Computed values

ZrCdIn2 (P4/mmm); PBEsol; bulk modulus: 91 GPa
rhombohedral InGa3Te2Se2 (R3m); HSE06+D3(BJ); bulk modulus: 33 GPa
tetragonal Hf3Ru2Pd (P4/mmm); MACE-MPA-0 (machine-learned potential); bulk modulus: 160 GPa
Y2Mn2Ga (Cmmm); PBEsol; bulk modulus: 91 GPa
AlLa2 (C2/c); SevenNet-l3i5 (machine-learned potential) (remark: doubtful: it relaxed to a cell whose proportions differ from the given one's by over 8%); bulk modulus: 43 GPa
LaCaAuAg (F-43m); HISS; bulk modulus: 53 GPa
rhombohedral Zn2HfTiO6 (R3); PBE0+SOC; bulk modulus: 205 GPa
tetragonal Nb10FeCo (I4/mmm); PBEsol; bulk modulus: 190 GPa